DFT results

Task: estimate the r²SCAN+U shifted to the HSE06 gap result for Mn(SO4)F (space group C2/c).
Answer: calculated absorption edge offset above E_g 0.92 eV, E_onset (direct absorption, α = 10/μm) 3.06 eV, absorption coefficient at 589 nm from direct transitions 0.028 per μm and η_max of an ideal 0.5 μm thick solar cell (direct transitions only) 6.2 %

Task: estimate the r²SCAN+rVV10 shifted to the HSE06 gap result for orthorhombic BaSrHgSb2 (space group Cmc21).
Answer: calculated absorption edge offset above E_g 0.16 eV, E_onset (direct absorption, α = 10/μm) 1.86 eV, absorption coefficient at 589 nm from direct transitions 21 per μm and η_max of an ideal 0.5 μm thick solar cell (direct transitions only) 17.2 %

Task: estimate the r²SCAN+U shifted to the HSE06 gap result for monoclinic V3O4F2 (space group Pc).
Answer: calculated absorption edge offset above E_g 0.06 eV, E_onset (direct absorption, α = 10/μm) 1.94 eV, absorption coefficient at 589 nm from direct transitions 27 per μm and η_max of an ideal 0.5 μm thick solar cell (direct transitions only) 25.1 %

Task: estimate the r²SCAN+rVV10 shifted to the HSE06 gap result for orthorhombic Au3NbTe2Se2 (space group Cmm2).
Answer: calculated absorption edge offset above E_g 0.38 eV, E_onset (direct absorption, α = 10/μm) 2.12 eV, absorption coefficient at 589 nm from direct transitions 9.3 per μm and η_max of an ideal 0.5 μm thick solar cell (direct transitions only) 19.0 %

Q: What does r²SCAN+U shifted to the HSE06 gap give for tetragonal CaNi2O4 (space group I41/amd)?
A: The calculated absorption edge offset above E_g is 0.42 eV, the E_onset (direct absorption, α = 10/μm) is 2.59 eV, the absorption coefficient at 589 nm from direct transitions is 0.00 per μm and the η_max of an ideal 0.5 μm thick solar cell (direct transitions only) is 11.2 %.

Q: What does r²SCAN+rVV10 shifted to the HSE06 gap give for monoclinic CsBiCuCl6 (space group C2)?
A: The calculated absorption edge offset above E_g is 0.05 eV, the E_onset (direct absorption, α = 10/μm) is 4.58 eV, the absorption coefficient at 589 nm from direct transitions is 0.00 per μm and the η_max of an ideal 0.5 μm thick solar cell (direct transitions only) is 5.8 %.

Q: What does r²SCAN+rVV10 shifted to the HSE06 gap give for monoclinic Tl3Pb2NpS6 (space group C2/m)?
A: The calculated absorption edge offset above E_g is 0.15 eV, the E_onset (direct absorption, α = 10/μm) is 1.78 eV, the absorption coefficient at 589 nm from direct transitions is 13 per μm and the η_max of an ideal 0.5 μm thick solar cell (direct transitions only) is 28.6 %.

Task: estimate the r²SCAN shifted to the HSE06 gap result for hexagonal AgCd3Hf3F20 (space group P63/m).
Answer: calculated absorption edge offset above E_g 0.00 eV, E_onset (direct absorption, α = 10/μm) 2.85 eV, absorption coefficient at 589 nm from direct transitions 0.00 per μm and η_max of an ideal 0.5 μm thick solar cell (direct transitions only) 6.3 %

Task: estimate the r²SCAN+rVV10 shifted to the HSE06 gap result for tetragonal Cs4InSbBr12 (space group P4/mmm).
Answer: calculated absorption edge offset above E_g 0.35 eV, E_onset (direct absorption, α = 10/μm) 1.83 eV, absorption coefficient at 589 nm from direct transitions 8.7 per μm and η_max of an ideal 0.5 μm thick solar cell (direct transitions only) 21.2 %

Task: estimate the r²SCAN+rVV10 shifted to the HSE06 gap result for Rb2TlRuCl6 (space group I4/m).
Answer: calculated absorption edge offset above E_g 1.07 eV, E_onset (direct absorption, α = 10/μm) 3.13 eV, absorption coefficient at 589 nm from direct transitions 0.00 per μm and η_max of an ideal 0.5 μm thick solar cell (direct transitions only) 6.6 %

Task: estimate the r²SCAN+rVV10 shifted to the HSE06 gap result for monoclinic RbSrVS4 (space group P21/m).
Answer: calculated absorption edge offset above E_g 0.31 eV, E_onset (direct absorption, α = 10/μm) 2.81 eV, absorption coefficient at 589 nm from direct transitions 0.00 per μm and η_max of an ideal 0.5 μm thick solar cell (direct transitions only) 8.0 %

Task: estimate the r²SCAN shifted to the HSE06 gap result for tetragonal AgCu3O4 (space group P42/m).
Answer: calculated absorption edge offset above E_g 0.35 eV, E_onset (direct absorption, α = 10/μm) 1.75 eV, absorption coefficient at 589 nm from direct transitions 39 per μm and η_max of an ideal 0.5 μm thick solar cell (direct transitions only) 21.5 %